First-principles data

IrAl (CsCl prototype), Σ5 (310)[001] symmetric tilt GB, Mg on Al site, most stable solute configuration, Γ = 1/0.85 atoms/nm² / r²SCAN / distance between the magnesium solute and its closest iridium neighbor: 2.77 angstrom / distance between the magnesium solute and its closest aluminum neighbor: 2.99 angstrom / Bader charge of solute Mg: 1.64 e / atomic volume of the Mg solute (Voronoi): 16.5 Å³